LDA run on LiSiGeAs3 (space group Cc) (remark: doubtful: it includes the strain energy of another functional's geometry) finished: mixing energy relative to LiGe2As3 and LiSi2As3 in the Imm2 structure = -1.605 meV/atom